Calculated properties

low quartz (silicon(IV) oxide), substitutional As impurity at the Si site, minimum-energy configuration at every charge state
functional: DD-r²SCAN
remark: not checked against measurements
trap level Et − Ev (+/-): 6.25 eV
pressure coefficient of the (+1/-1) transition level relative to the valence band maximum: 95 meV/GPa
d(EC − ET)/dp, +1/-1 level: 34 meV/GPa